Calculated properties

sX-LDA gives a neutral O interstitial in Na2SO3 (P-3) (36-atom cell) a computed largest eigenvalue gap in the neighborhood of the Fermi level of 6.265 eV and a computed energy of the lowest unoccupied state relative to the highest occupied state of 6.265 eV.

r2SCAN+SOC gives an Au-for-Ag substitution (Au_Ag) (next to 11 Ag and 1 Al) in Ag6Al (C2/m, No. 12) (site fraction 1/24) a density of states within about 0.4 eV of the Fermi energy of 0.261 states/eV per atom.

r2SCAN+rVV10 gives a Cl-for-Se substitution (Cl_Se) (6-fold site) in SrCaMnSe3 (Cmcm, No. 63) (site fraction 1/18) (remark: not the ground state; doubtful: it includes the strain energy of another functional's geometry) a substitutional energy of 0.76 eV.

PBEsol predicts that a (001) film of ScPdGa (~8 Å thick, outermost Ga replaced by Al) has a density of states within about 0.2 eV of the Fermi energy of 0.766 states/eV per atom.